formula & space group & case & theory & remark & result \\
\hline
surface-bound CH₂N on silicon-terminated NiSi₂(111) & - & - & r2SCAN+rVV10//rev-vdW-DF2 & the same calculation in rev-vdW-DF2 missed its lab check & formation energy (against CH4(g), NH3(g) and H2(g)) 1.75 eV \\
the reaction CH2NH* → CH2N* + H* on Rh(111) & - & - & optB88-vdW//rev-vdW-DF2 & the same calculation in rev-vdW-DF2 missed its lab check & activation barrier from the adsorbed reactant 1.07 eV; energy of the transition state relative to the gas-phase reactant -0.57 eV \\
2×1-reconstructed Si(100) with both atoms of each dimer terminated by one H apiece & - & RuO4 adsorbed, 1.18 nm² supercell & transition-state theory on rev-vdW-DF2//r2SCAN+rVV10 & not checked against measurements; a lower, reacted state exists; an electron probably moves on adsorption & Arrhenius activation energy of molecular desorption (250 °C) 0.22 eV; log10 of the rate constant of molecular desorption in s⁻¹ (150 °C) 12.5; log10 of the rate constant of molecular desorption in s⁻¹ (250 °C) 13.0 \\
gaseous TiH(NHMe)3 & - & name: hydridotris(methylamido)titanium & binary-encounter-Bethe (BEB) theory on Hartree-Fock orbitals with an ωB97M-V threshold & not checked against measurements; Hartree-Fock's electronic state may differ from DFT's & electron-impact ionization rate coefficient (Maxwellian electrons, kT = 2 eV) 8.5e-16 m³/s; electron-impact ionization rate coefficient (Maxwellian electrons, kT = 3 eV) 5.5e-15 m³/s; electron-impact ionization rate coefficient (Maxwellian electrons, kT = 5 eV) 3.1e-14 m³/s; electron-impact ionization rate coefficient (Maxwellian electrons, kT = 10 eV) 1.5e-13 m³/s \\
the reaction SiHCl3* → SiCl3* + H* on Si-terminated TiSi(210) (axes b < c < a) & - & - & harmonic transition-state theory on rev-vdW-DF2 & this method missed its lab check on barriers & log10 of the forward rate constant in s⁻¹ (200 °C) 12.9; log10 of the forward rate constant in s⁻¹ (300 °C) 12.9; log10 of the forward rate constant in s⁻¹ (400 °C) 12.9; log10 of the backward rate constant in s⁻¹ (300 °C, per site at unit coverages) 9.3; log10 of the reaction probability per collision from the gas (300 °C) 0.0 \\
5-layer stack of MoS2 in AbA CaC BcB AbA BaB stacking & - & site letters run upward through the stack, cations lowercase and anions uppercase & r2SCAN+rVV10 & not checked against measurements & interlayer binding energy (per interface) 22.19 meV/Å²; electrostatic potential step (vacuum above minus below) 168.0 mV; out-of-plane 2D polarization (positive upward) 1.488 pC/m \\
amorphous In-Ga-Zn oxide (In:Ga:Zn = 5:1:6) & - & O atom (bonded to 3 In and 1 Zn at 2.12 to 2.19 Å), defect-free, quenched sample 2 & DFT (r2SCAN) & such values missed their lab check; a learned potential made the glass; the sign means little, as η is near 1 & quadrupole coupling C_Q of ¹⁷O -3.45 MHz; field-gradient asymmetry η 0.91 \\
an N dangling bond (backed by two Si) near the interface of nitrided SiO2 on Si0.75Ge0.25(110) strained to Si & - & 0.3 Å into the amorphous SiO2 from interface 2, total charge 0, reaction: N• + H2 → N-H + H & HISS & one path at one site in one model; the released atom ends up bonded, not free; the reactants have a lower arrangement; not checked against measurements & forward barrier 0.53 eV; reaction energy (final less initial state) -1.11 eV \\
quartz (SiO₂) & P3₂21 & carbon–nitrogen defect pair (C_Si–N_O), charge 0, spin 1/2, about C1 symmetry, nucleus: Si with 3 O at 1.61 to 1.62 Å and 1 N at 1.74 Å, 1.74 Å from the atom with the most spin & hybrid DFT (HSE06) & the isotropic part lacks core polarization & principal ²⁹Si hyperfine value (smallest in size) 38.2 MHz; principal ²⁹Si hyperfine value (middle in size) 40.6 MHz; principal ²⁹Si hyperfine value (largest in size) 41.8 MHz \\
surface reaction Al(CH₃CH(CH₂)CH₃)3F(ads) + RuF₄(ads) → Al(CH₃CH(CH₂)CH₃)2F(ads) + Ru(CH₃CH(CH₂)CH₃)F₄(ads) on RuAl(100) with Al termination & - & - & rev-vdW-DF2 & this method missed its lab check; the barrier may be too low, as DFT didn't follow the whole path & activation barrier from the separately adsorbed reactants 1.09 eV \\
non-crystalline In–Ga–Zn oxide with [In]:[Ga]:[Zn] = 2:1:1 & - & O atom (bonded to 2 In and 1 Ga; to 3 In and 1 Ga without the defect; 3.45 Å from the defect) at interstitial H (charge +1; as a hydroxyl; nearest metals Ga at 2.3 Å, Zn at 2.5 Å, In at 2.7 Å, Ga at 2.7 Å and Zn at 2.8 Å) & LAK on r2SCAN geometries & such values missed their lab check; a learned potential made the glass & quadrupole coupling C_Q of ¹⁷O -2.17 MHz \\
isolated neutral Ar–Ru atom pair & - & state: lowest found, energy reference: free atoms & scalar-relativistic LDA & not checked against measurements & interaction energy (0.25 Å apart) 8430.6 eV; interaction energy (0.3 Å apart) 5587.8 eV; interaction energy (0.35 Å apart) 3873.5 eV; interaction energy (0.4 Å apart) 2689.1 eV; interaction energy (0.45 Å apart) 1924.0 eV; interaction energy (0.5 Å apart) 1416.5 eV \\
insertion MoO₂F₂(g) + SiCl₂(g) → MoO₂(SiCl₂F)F(g) & - & - & collision theory for hard spheres 5 Å across & not checked against measurements; no saddle was found, and the real rate may be far lower; may be far slower at low pressure & log10 of an upper bound on the rate constant in cm³ molecule⁻¹ s⁻¹ (100 °C, high-pressure limit) -9.6; log10 of an upper bound on the rate constant in cm³ molecule⁻¹ s⁻¹ (200 °C, high-pressure limit) -9.5; log10 of an upper bound on the rate constant in cm³ molecule⁻¹ s⁻¹ (300 °C, high-pressure limit) -9.5; log10 of an upper bound on the rate constant in cm³ molecule⁻¹ s⁻¹ (400 °C, high-pressure limit) -9.4 \\
gas-phase dissociative electron attachment e⁻ + AlMe2(NH2) → AlMe(NH2)⁻ + CH3 & - & - & ωB97M-V//ωB97X-D3(BJ) & not checked against measurements & thermochemical threshold energy at 0 K 2.70 eV \\
an isolated pair of neutral Cl and Kr atoms & - & lowest electronic state found & scalar-relativistic r2SCAN & - & highest occupied orbital energy (1.8 Å apart) -3.39 eV; highest occupied orbital energy (2 Å apart) -4.99 eV; highest occupied orbital energy (2.2 Å apart) -6.36 eV; highest occupied orbital energy (2.4 Å apart) -7.43 eV; highest occupied orbital energy (2.6 Å apart) -7.79 eV; highest occupied orbital energy (2.8 Å apart) -7.94 eV \\
amorphous In₂O₃ & - & In atom (bonded to 5 O and 1 H; to 6 O without the defect; 2.20 Å from the defect) at an O vacancy holding one H (charge +1; as H on metal; the missing O was bonded to 3 In; nearest metals In at 2.1 Å, In at 2.3 Å, In at 3.1 Å, In at 3.7 Å and In at 3.9 Å) & DFT (r2SCAN) & such values missed their lab check, which had only other elements; a learned potential made the glass; includes a lasting rearrangement of the glass; the sign means little, as η is near 1 & quadrupole coupling C_Q of ¹¹⁵In -166 MHz; field-gradient asymmetry η 0.99 \\